First-principles data

| Crystal | System | Theory | Remark | ⁶⁷Zn C_Q [MHz] | Electric field gradient asymmetry parameter |
|---|---|---|---|---|---|
| non-crystalline InGaZnO$_{4}$ | Zn atom (with a share of the trapped electrons; neighbours O at 2.02, 2.02 and 2.03 Å; nearest metal In at 2.50 Å; 5.41 Å from the defect) at an O vacancy holding one H (charge -1; as H on metal; the missing O was bonded to 1 In and 3 Zn; nearest metals Zn at 1.7 Å, Zn at 1.9 Å, Zn at 2.6 Å, In at 3.1 Å and Ga at 3.3 Å) | r2SCAN | such values missed their lab check; a learned potential made the glass; metals trap two of the electrons, and in HSE06 such forms are almost never as stable as charge +1 | 20.4 | 0.44 |